Computed values

We ran PBEsol ΔSCF on r2SCAN+rVV10 geometries on a Cl atom (bonded to Ta; Cl-Ta 2.31 Å; one of 4 alike) of intact adsorbed TaCl5 on amorphous SiO2 with 4.1 Si-CH3 per nm² (coverage 0.69 per nm²) (remark: not checked against measurements; one small patch, and a learned potential made the glass) and found that its ΔBE Cl 2p3/2 vs. gaseous TaCl5 reference averaged over 5 Cl atoms bonded to Ta is -1.86 eV.